Compound	System	Functional	Remark	Thermochemical threshold at 0 K [eV]
gas-phase formation of the bare Zr⁺ ion via e⁻ + Zr(OH) → Zr⁺ + OH + 2e⁻	-	B2GP-PLYP-D3(BJ)//ωB97X-D3(BJ)	not checked against measurements; spin-contaminated; an atom's spin-orbit lowering may be too small	11.68
gas-phase dissociative ionization e⁻ + FeCpMe(CO) → FeMe(CO)⁺ + Cp + 2 e⁻	-	PBE0-D3(BJ)//ωB97X-D3(BJ)	not checked against measurements	10.24
the gas-phase dissociative electron attachment e⁻ + CH2FCF2 → CF2 + CH2F⁻	parent molecule: 1,1,2-trifluoroethyl radical	ωB97M-V//ωB97X-D3(BJ)	not checked against measurements	2.12
gas-phase dissociative ionization e⁻ + GeH2Et → GeHEt⁺ + H + 2 e⁻	-	B2GP-PLYP-D3(BJ)//ωB97X-D3(BJ)	not checked against measurements	10.46
gas-phase dissociative ionization e⁻ + SiF3(hfac) → SiF3⁺ + hfac + 2 e⁻	hfac: hexafluoroacetylacetonato	PBE0-D3(BJ)//ωB97X-D3(BJ)	not checked against measurements	13.69
gas-phase dissociative ionization e⁻ + nBu → nPr⁺ (rearranged) + CH2 + 2 e⁻	parent molecule: butyl radical	PBE0-D3(BJ)//ωB97X-D3(BJ)	not checked against measurements	11.36
gas-phase dissociative ionization e⁻ + La(OMe) → La⁺ + OCH3 + 2 e⁻	-	PBE0-D3(BJ)//ωB97X-D3(BJ)	not checked against measurements; an atom's spin-orbit lowering may be too small	10.22
dissociative electron attachment to gas-phase GeF$_2$(NH$_2$) yielding GeF(NH$_2$)⁻ + F	-	PBE0-D3(BJ)//ωB97X-D3(BJ)	not checked against measurements	2.94
non-resonant production of the fragment ion pair As⁻ + SiH$_3$⁺ by electron impact on gaseous As(SiH$_3$)	-	r2SCAN-D4//ωB97X-D3(BJ)	not checked against measurements	9.93
the gas-phase dissociative ionization e⁻ + Zr(SiCl3)Cl3 → Zr(SiCl3)Cl2⁺ (rearranged) + Cl + 2 e⁻	-	PBE0-D3(BJ)//ωB97X-D3(BJ)	not checked against measurements	11.45
reaction SiCl$_2$(OH)(g) + e⁻ → SiCl(OH)(g) + Cl⁻(g)	-	B2GP-PLYP-D3(BJ)//ωB97X-D3(BJ)	not checked against measurements	-0.81
gas-phase dissociative ionization e⁻ + GeCl4(PMe3) → GeCl4 + PMe3⁺ + 2 e⁻	-	B2GP-PLYP-D3(BJ)//ωB97X-D3(BJ)	not checked against measurements	8.16
gas-phase dissociative ionization e⁻ + WOCl4(OMe2) → WOCl3(OMe2) + Cl⁺ + 2 e⁻	-	PBE0-D3(BJ)//ωB97X-D3(BJ)	not checked against measurements	15.60
the gas-phase dissociative electron attachment e⁻ + SiF3(dmp) → SiF2(dmp) + F⁻	dmp: 3-dimethylaminopropyl	ωB97M-V//ωB97X-D3(BJ)	not checked against measurements	3.58
the gas-phase ion-pair formation e⁻ + Ta(OMe)3 → Ta(OMe)2⁺ + OCH3⁻ + e⁻	-	r2SCAN-D4//ωB97X-D3(BJ)	not checked against measurements; a ground state's spin is unsure	9.64
gas-phase dissociative electron attachment e⁻ + PbMe2 → PbMe + CH3⁻	-	PBE0-D3(BJ)//ωB97X-D3(BJ)	not checked against measurements	1.91
the gas-phase dissociative electron attachment e⁻ + Co(CO)(NO)(SMe2) → Co(NO)(SMe2)⁻ + CO	-	B2GP-PLYP-D3(BJ)//ωB97X-D3(BJ)	not checked against measurements	1.70
gas-phase dissociative electron attachment e⁻ + ZnCl(dmae) → Zn(dmae)⁻ (rearranged) + Cl	dmae: 2-dimethylaminoethoxo	B2GP-PLYP-D3(BJ)//ωB97X-D3(BJ)	not checked against measurements	3.49
the gas-phase dissociative electron attachment e⁻ + GeFI → GeF⁻ + I	-	CCSD(T)//ωB97X-D3(BJ)	not checked against measurements	1.84
dissociative electron attachment to gas-phase AsBr$_2$ yielding AsBr⁻ + Br	-	PBE0-D3(BJ)//ωB97X-D3(BJ)	not checked against measurements	1.34
the gas-phase dissociative ionization e⁻ + AsH2(OiPr) → AsH(OiPr)⁺ + H + 2 e⁻	-	r2SCAN-D4//ωB97X-D3(BJ)	not checked against measurements	10.56
e + SiFI3 → F + SiI3+ + 2e (dissociative ionization, gas phase)	-	PBE0-D3(BJ)//ωB97X-D3(BJ)	not checked against measurements	13.17
gas-phase dissociative electron attachment e⁻ + SiEt3Cl → SiEt3 + Cl⁻	-	ωB97M-V//ωB97X-D3(BJ)	not checked against measurements	1.60
the gas-phase dissociative ionization e⁻ + InH2(PH3) → InH(PH3) + H⁺ + 2 e⁻	-	CCSD(T)//ωB97X-D3(BJ)	not checked against measurements	15.13